Calculated properties

## Cu2SO4 in C2/c
r²SCAN results
elastic stiffness constant C44: 9.9 GPa
elastic stiffness constant C55: 16.8 GPa
elastic stiffness constant C66: 10.3 GPa
elastic stiffness constant C15: -0.5 GPa
elastic stiffness constant C25: 11.0 GPa
elastic stiffness constant C35: 15.4 GPa

## TaCuGa in I4/mmm
r²SCAN results
DOS at E_F: 0.37 per eV per atom

## orthorhombic AgSrCl₄ in Pmmn
r²SCAN+rVV10 results
visible light transmittance of a 10 nm film: 90 %
spectral width of the indefinite-permittivity range: 1.92 eV
absorptive part ε_2 of the interband dielectric function averaged from 800 to 2500 nm: 2.2

## orthorhombic In₄RhY in Cmcm
r²SCAN results
450 nm reflectance: 57 %
550 nm reflectance: 59 %
633 nm reflectance: 59 %
650 nm reflectance: 59 %

## hexagonal SnV₄C₂S in P-6m2
r²SCAN results
theoretical energy band gap: 0.00 eV

## orthorhombic Au₂CuTi in Pmmm
r²SCAN results
Fermi-level DOS including spin-orbit effects: 0.42 per eV per atom

## hexagonal Ga₂AgMg₃Y₃ in P-62m
r²SCAN results
Y 4d electron count per atom (filled states): 2.2
E_F-referenced center of mass of the occupied Y 4d partial DOS: -1.47 eV
Ag 4d electron count per atom (filled states): 9.8
E_F-referenced center of mass of the occupied Ag 4d partial DOS: -5.28 eV
Ga 4s electron count per atom (filled states): 1.3
E_F-referenced center of mass of the occupied Ga 4s partial DOS: -6.11 eV

## tetragonal AuCu₂Y₅ in I4/mcm
r²SCAN results
Y 4d electron count per atom (filled states): 2.1
E_F-referenced center of mass of the occupied Y 4d partial DOS: -1.52 eV
Cu 3d electron count per atom (filled states): 9.7
E_F-referenced center of mass of the occupied Cu 3d partial DOS: -3.25 eV
Au 5d electron count per atom (filled states): 9.5
E_F-referenced center of mass of the occupied Au 5d partial DOS: -5.14 eV

## Sr2Al7Sn in P-4m2
r²SCAN results
avg. Bader charge (Sr): 1.37 e
avg. Bader charge (Al): -0.20 e
avg. Bader charge (Sn): -1.34 e

## tetragonal BiCuPd₆ in P4/mmm
r²SCAN results
Fermi-level DOS including spin-orbit effects: 0.77 per eV per atom

## trigonal MnMgTeO₆ in P312
r²SCAN+U shifted to the HSE06 gap results
long-wavelength refractive index: 2.07
electronic dielectric constant: 4.31
589 nm refractive index: 2.14
optical anisotropy Δn in the long-wavelength limit: 0.181
double refraction for 589 nm light: 0.206
Abbe number: 22

## monoclinic MoKO₃F in P2₁/m
HSE06 results
theoretical energy band gap: 4.77 eV